amorphous MoO$_{3}$ with 4.1 OH/nm² (model of the native oxide on Mo), reaction C4H12NSi* + H2 → C4H13NSi + H* at a full inhibitor layer of bis(dimethylamino)dimethylsilane (bound by SiMe2(NMe2)2 + H* → SiC4H12N* + C2H7N; 2.0 per nm²), A = 1.46 nm², P = 10 Pa / transition-state theory on r²SCAN+rVV10 (remark: this method missed its lab check on layers' densities and losses; from a constrained structure, not a true saddle; one patch of a glass that a learned potential made; with estimated vibrations) / log10 of the net rate per site in s⁻¹ at 150 °C, ignoring competing reactions: -16.3 / log10 of the net rate per site in s⁻¹ at 250 °C, ignoring competing reactions: -12.4 / log10 of the net rate per site in s⁻¹ at 350 °C, ignoring competing reactions: -9.8 / log10 of the net rate per site in s⁻¹ at 450 °C, ignoring competing reactions: -7.8
bare W(110), reaction [C4H9S]* + AlMe2(OiPr) → Me* + [C4H9S]AlMe(OiPr) (AlMe2(OiPr) = isopropoxodimethylaluminium) at a full inhibitor layer of butanethiol (bound by BuSH → C4H9S* + ½ H2; 6.1 per nm²), less one molecule per cell,, 1.48 nm² cell / r²SCAN+rVV10 (remark: not checked against measurements; the reference layer relaxed to a lower form) / ΔE, separated reactants → separated products: 1.69 eV
Cu(111) (clean surface), reaction [C2H5O]* + Hf(NMe2)4 → NMe2* + [C2H5O]Hf(NMe2)3 (Hf(NMe2)4 = tetrakis(dimethylamido)hafnium) at a full inhibitor layer of ethanol (bound by EtOH → C2H5O* + ½ H2; 4.7 per nm²), A = 1.48 nm², P = 10 Pa / transition-state theory on rev-vdW-DF2//r²SCAN+rVV10 (remark: not checked against measurements; from a constrained structure, not a true saddle; the top may be a constrained point on the way into the layer; with estimated vibrations) / Arrhenius activation energy E$_{a}$ with the adsorbed state as initial state, T = 250 °C: 0.83 eV / common logarithm of the forward reaction rate coefficient (per second, from the adsorbed state) at 250 °C: 1.9 / log10 of the reaction probability per impingement at T = 250 °C: -13.2
clean (100)-oriented TiN surface, reaction HfCl4 → HfCl3* + Cl* at a full inhibitor layer of ethanol (bound by EtOH → C2H5O* + ½ H2; 6.7 per nm²), less one molecule per cell,, A = 1.78 nm², P = 10 Pa / transition-state theory on r²SCAN+rVV10 (remark: not checked against measurements; from a constrained structure, not a true saddle; the rate leaves out the wait in a deeper state, so may be far too fast; the top may be a constrained point on the way into the layer; with estimated vibrations) / Arrhenius activation energy E$_{a}$ with the adsorbed state as initial state, T = 250 °C: 0.20 eV / log10 of the reverse rate constant in s⁻¹ at 250 °C: -12.3 / log10 of the reaction probability per impingement at T = 250 °C: -2.2
amorphous HfO2 with 6.7 OH per nm², reaction O-H* + Hf(NMe2)4 → O-Hf(NMe2)3* + HNMe2 (Hf(NMe2)4 = tetrakis(dimethylamido)hafnium) at a full inhibitor layer of (dimethylamino)dimethyl(3,3,3-trifluoropropyl)silane (bound by SiMe2(C2H4CF3)(NMe2) + H* → SiC5H10F3* + C2H7N; 1.7 per nm²), less one molecule per cell,, 1.19 nm² cell / rev-vdW-DF2//r²SCAN+rVV10 (remark: not checked against measurements; one patch of a glass that a learned potential made) / reaction energy from the separated reactants to the adsorbed products: -0.91 eV / ΔE, separated reactants → separated products: -1.62 eV
amorphous WO3 with 4.1 OH per nm² (a model of tungsten's native oxide), carrying the product of O-H* + RuCpEt(CO)2 → O-Ru(C5H5)(CO)2* + C2H6, H2 adsorbed, A = 1.46 nm², P = 10 Pa / transition-state theory on rev-vdW-DF2//r²SCAN+rVV10 (remark: not checked against measurements; one patch of a glass that a learned potential made; the precursor's own reaction is doubtful) / log10 θ$_{mol}$,eq (fractional, non-reactive) at 250 °C: -8.2
(2×1)-O/Mo(110) with 1/2 ML of O at 3-fold sites, reaction Hf(NMe2)4 → HfC6H18N3* + C2H6N* (Hf(NMe2)4 = tetrakis(dimethylamido)hafnium) at a full inhibitor layer of butanethiol (bound by BuSH → C4H9S* + ½ H2; 5.0 per nm²), A = 1.82 nm², P = 10 Pa / transition-state theory on optB88-vdW//r²SCAN+rVV10 (remark: not checked against measurements; from a constrained structure, not a true saddle; the final products' energy is unknown; the inhibitors move aside, over an unknown barrier; with estimated vibrations) / log10 of the net rate per site in s⁻¹ at 150 °C, ignoring competing reactions: -72.0 / log10 of the net rate per site in s⁻¹ at 250 °C, ignoring competing reactions: -59.7 / log10 of the net rate per site in s⁻¹ at 350 °C, ignoring competing reactions: -51.3
methylated amorphous SiO2 (a model of SiOCH), with 2.8 Si-CH3 and 1.4 OH per nm², reaction O-H* + Cu(dmap)2 → O-Cu(dmap)* + Hdmap (Cu(dmap)2 = bis(1-dimethylamino-2-propoxo)copper), 1.45 nm² cell, gas at 10 Pa / transition-state theory on optB88-vdW//r²SCAN+rVV10 (remark: not checked against measurements; one patch of a glass that a learned potential made; the slab may have a lower form) / Arrhenius-form activation energy for release of the gaseous product from the surface at 250 °C: 1.07 eV / common logarithm of k$_{des}$ in s⁻¹ for the volatile product at 250 °C: 9.0